When the etch step (*Si)SiI3 + HCl(g) → *SiH + SiI3Cl(g) (HCl breaking the last Si-Si back bond) on H-Si(111) surface with each top Si atom singly terminated (1.15 nm² cell) is calculated with transition-state theory on r2SCAN+rVV10 (remark: this method missed its lab check on barriers; a lower path may exist), the log10 of the reaction rate per free site in s⁻¹ from the gas phase at 1 Torr and 25 °C is -32.0, the log10 of the reaction rate per free site in s⁻¹ from the gas phase at 1 Torr and 250 °C is -17.1, the log10 of the reaction rate per free site in s⁻¹ from the gas phase at 1 Torr and 600 °C is -9.0, the log10(k/s⁻¹) for barrier crossing from the adsorbed state at 25 °C is -26.4 and the log10(k/s⁻¹) for barrier crossing from the adsorbed state at 250 °C is -10.2.